DFT (PBEsol) run on AuCrTe2 (R-3m, rhombohedral) finished: atomic volume = 27 Å3/atom
r2SCAN meta-GGA run on WSO2 (Cmmm, orthorhombic) finished: atomic volume = 18 Å3/atom
PET-OMat-S (machine-learned potential) run on IrCo (P-3m1, trigonal) finished: atomic volume = 13 Å3/atom
DFT (PBEsol) run on CdSnSb2 (I-42d) finished: atomic volume = 34 Å3/atom